rutile tungsten dioxide (P4_2/mnm) by PBEsol (remark: without LO-TO splitting) => highest phonon wavenumber at q = 0 (without LO–TO splitting) 735 cm^-1
ordered PbZr0.5Ti0.5O3 (R3m) by MACE-MPA-0 (machine-learned potential) => cell volume per atom 14.1 Å^3/atom